We ran ωB97M-V//r2SCAN+rVV10 on the reaction Hf(CF3COO)2* + CF3COOH(g) → Hf(CF3COO)3* + H* (on O) at a top Hf atom (originally bonded to 5 O) on bare a-HfO$_{2}$ (1.19 nm² supercell) (remark: not checked against measurements; a state may be metastable; one patch of a glass that a learned potential made) and found that its reaction energy for uptake of the ligand is -1.16 eV.

We ran r2SCAN+rVV10 on the reaction AlCl3(CO)* + CO(g) → AlCl3(CO)2* at a top Al atom (originally bonded to 3 O) on bare α-Al2O3(0001) (1.37 nm² cell) (remark: not checked against measurements; a state may be metastable; the last uptake includes an O atom's return to its site) and found that its reaction energy for uptake of the ligand is -0.03 eV.

We ran rev-vdW-DF2//r2SCAN+rVV10 on the reaction Al(hfac)2* + F* + Hhfac(g) → Al(hfac)3* + HF(g) at the added Al atom (originally bonded to 5 F) on α-AlF3(01-12) with one added AlF3 unit (1.92 nm² cell) (remark: not checked against measurements; a state may be metastable; crowded by its periodic images) and found that its reaction energy for uptake of the ligand is 0.10 eV.

When the reaction Zr(OCH3)3* + F* + Si(CH3)3(OCH3)(g) → Zr(OCH3)4* + SiF(CH3)3(g) at a top Zr atom (originally bonded to 6 F) on β-ZrF4(100) (1.54 nm² cell) is calculated with HSE06-D3(BJ)//r2SCAN+rVV10 (remark: not checked against measurements; a state may be metastable), the reaction energy for uptake of the ligand is -0.04 eV.

When the reaction Hf* + F* + H(Me2amd)(g) → Hf(Me2amd)* + HF(g) (Me2amd = N,N'-dimethylacetamidinate) at the added Hf atom (originally bonded to 6 F) on HfF$_{4}$(100) slab with one more HfF$_{4}$ unit (1.52 nm² supercell) is calculated with HSE06-D3(BJ)//r2SCAN+rVV10 (remark: not checked against measurements), the reaction energy for uptake of the ligand is -0.68 eV.